formula  symmetry  system  theory  remark  result  measured
MoO₂Br₂  -  free-standing 2D crystal, under an in-plane biaxial strain of +0.5%  optB88-vdW  -  calculated minimum vertical band gap 0.986 eV  -
Mn₃CoCu₂Al₆  P4/mmm  P = 20 GPa  DFT-PBEsol  -  density of states N(E) averaged over approximately EF ± 0.4 eV 0.507 states/eV per atom; spin polarisation near the Fermi level -44.61 %; highest spin moment of any atom 1.692 μB  -
PbBi  C2/m  biaxial ε∥ = -0.8%, (001) plane  PET-OMAD-S (machine-learned potential)  doubtful: it relaxed to a cell whose proportions differ from the given one's by over 8%  atomic volume 33 A^3/atom  -
HfSiC₂  P6₃mc  biaxial ε∥ = +1.5%, (101̄0) plane  DFT-PBEsol  -  atomic volume 13 A^3/atom  -
Cr3Fe9O16  Pmm2  -  PBE+U  -  highest spin moment of any atom 4.280 μB  -
In5P4As  I-4m2  +0.75% biaxial strain in the (001) plane  PET-MAD-S 1.6+D3(BJ) (machine-learned potential)  -  energy relative to the unstrained structure 0.697 meV atom⁻¹; average of the two in-plane principal stresses (tension taken as positive) 0.570 GPa  -
In₂Al₃N₅  R3̄m  +2.4% equibiaxial strain in (0001), other strain components zero  DFT-PBE  -  avg. NN distance rNN 2.166 Å; shortest N nearest-neighbour distance 2.121 Å; longest N–neighbour distance in the first coordination sphere 2.330 Å  -
CoNiSi₄  R3̄m  uniaxial strain ε = +1.5% along [0001]  DFT-PBEsol  -  a-axis length 3.756 Å; c-axis lattice parameter 18.78 Å; mass per unit volume 4.992 g/cm³; avg. NN distance rNN 2.302 Å; shortest Ni nearest-neighbour distance 2.323 Å; longest Ni–neighbour distance in the first coordination sphere 2.370 Å  -
β-cristobalite SiO₂  I4̄2d  P = 2.5 GPa  HSE06@PBE  -  calculated band-gap energy 7.9 eV  SiO2 (phase not stated) at ambient pressure: band gap 9.0 eV (indirect)
BaCaZr₂O₆  I4̄2m  -  MACE-MPA-0 (machine-learned potential)  -  atomic volume 14 A^3/atom  -
Al₂MnNi  P4/mmm  -  DFT (LDA)  -  density of states N(E) averaged over approximately EF ± 0.2 eV 0.493 states/eV per atom; mean carrier speed at the Fermi energy 4.029 10⁵ m/s; spin polarisation near the Fermi level -25.46 %; highest spin moment of any atom 2.088 μB  -
Hg₂SSe  P6₃mc  -  DFT-PBEsol  -  formation energy per atom -0.2 eV per atom  -
NbPb₂CGe₂  P3m1  -  DFT (r2SCAN)  doubtful: it includes the strain energy of another functional's geometry  formation energy per atom 0.7 eV per atom  -
fcc Co  -  -  PW91  doubtful  density of states N(E) averaged over approximately EF ± 0.4 eV 2.258 states/eV per atom  -
Ge₇C  Pmn2₁  -  DFT (r2SCAN)  -  mass per unit volume 5.439 g/cm³; avg. NN distance rNN 2.236 Å; a-axis length 3.821 Å; length of lattice vector b 12.60 Å; c-axis lattice parameter 6.600 Å; avg. NN distance at the C site (4 neighbors) 2.152 Å  -
Nb₄W₂C₃  C2/m  -  PET-OMAD-S (machine-learned potential)  -  atomic volume 13 A^3/atom  -
In₂O  Pn3̄m  -  DFT-PBE  -  atomic volume 23 A^3/atom  -
WTiAl10  P312  -2% uniaxial strain along [0001]  DFT-PBE  -  calculated band-gap energy 0.0 eV  -
GeGaSb₃Te₇  P3m1  -  DFT (r2SCAN)  -  density of states N(E) averaged over approximately EF ± 0.4 eV 0.230 states/eV per atom  -
MnFeNi6  P4/mmm  -  revPBE  -  net magnetic moment μ 1.3 μ_B/atom  -
TaNbS2Te2  P-6m2  +1.5% biaxial strain in the (0001) plane  PBE+D3(BJ)  -  density of states N(E) averaged over approximately EF ± 0.2 eV 0.849 states/eV per atom; energy relative to the unstrained structure 4.821 meV atom⁻¹; average of the two in-plane principal stresses (tension taken as positive) 2.650 GPa  -
CoZnO₂  P1  -  CHGNet 0.3.0 (machine-learned potential)  -  atomic volume 12 A^3/atom  -
Li₄NaF₅  I4/mmm  shear strain of +3.38% between the [001] and [100] directions  mBJ  -  electron effective mass m* 0.83 m_0  -
HfO2  -  sheet  HSE06@PBE  -  calculated band-gap energy 5.2 eV  -